| Compound | Case | Theory | Remark | Result |
|---|---|---|---|---|
| ZrO₂ (polar orthorhombic, No. 29) doped with Ca and Mo on 3.12% and 3.12% of the cation sites respectively | stress-free, one quasi-random Zr30CaMoO64 cell | DFT-LDA | not checked against measurements | cell length a 5.215 angstrom; b lattice parameter 5.018 angstrom; c-axis length 5.036 angstrom |
| Ta at the (20-21)[1-210] symmetric tilt grain boundary in hcp Ru | substituting for Ru, 1.39 solute atoms per nm² | r2SCAN meta-GGA | - | minimum Ta–Ru separation 2.69 angstrom; Ta solute Bader net charge 1.41 e; extra boundary-normal displacement of the grains compared with the clean boundary (positive = expansion) 0.03 angstrom |
| B20 ruthenium monosilicide | point defect Moᵢ | r2SCAN meta-GGA | the spin is unsure; a lower state may be missing | number of unpaired spins in charge state +3 1; number of unpaired spins in charge state +2 0.0; local magnetic moment on the Mo atom in charge state +3, within its PAW sphere 0.05 μ_B |
| isolated neutral Zr–Te diatomic system | lowest electronic state found, relative to the separate atoms | scalar-relativistic PBE0 | not checked against measurements | interatomic potential at 2.4 Å -4.101 eV |